Task: estimate the RPBE//rev-vdW-DF2 result for the reaction SiH3Cl* → SiH2Cl* + H* on Ni-terminated δ-Ni2Si(100) (axes b < a < c) precovered with 5.7 Cl per nm² (1.05 nm² cell) (remark: the barrier may be too high, as the path starts above the reactants' lowest state).
Answer: transition-state energy relative to the separately adsorbed products 0.59 eV, apparent activation energy relative to the gas-phase reactant 0.06 eV and ΔE_a,app (covered − clean), with gas-phase reference states 1.07 eV